Simulation summary

We ran r2SCAN+rVV10 on the point defect Mnᵢ in cristobalite-like GeSe₂ [I-42d] (remark: a lower state may be missing) and found that its Mn local moment for q = -2 (PAW sphere) is 4.24 μ_B and its Mn local moment for q = -3 (PAW sphere) is 3.97 μ_B. We ran r2SCAN+rVV10 on the point defect Mnᵢ in GeAsSe [Pnna] (remark: a lower state may be missing) and found that its Mn local moment for q = +1 (PAW sphere) is 4.12 μ_B, its Mn local moment for q = 0 (PAW sphere) is 4.32 μ_B, its Mn local moment for q = -1 (PAW sphere) is 4.08 μ_B and its Mn local moment for q = -3 (PAW sphere) is 4.10 μ_B.